First-principles data

1. monoclinic Y$_2$LuF$_3$Br$_6$ in C2/m: M06-SX (remark: doubtful: it includes the strain energy of another functional's geometry) energy of mixing from YFBr2 and LuFBr2 in the Immm structure 0.002 meV/atom